First-principles data

Formula, Space group, System, Functional, Remark, Density of electronic states g(E) within roughly 0.4 eV on either side of the Fermi level [states/eV per atom], Spin polarisation near the Fermi level [%]
CoSc2Mg, "P4/mmm, tetragonal", "hafnium dopant on a scandium site (Hf_Sc), 1 in 16", r2SCAN+rVV10, "doubtful: the average over energy may be far from the value at the Fermi level itself, and can even change the other way", 0.460, 32.52